Calculated properties

Q: What does DFT (r2SCAN) give for monoclinic MoZrTiSi6 in P2, monoclinic?
A: The avg. NN distance at the Zr site (10 neighbors) is 2.729 Å.

Task: estimate the DFT (PBEsol) result for CoZrNi2Si4 in Pm.
Answer: avg. NN distance at the Zr site (10 neighbors) 2.759 Å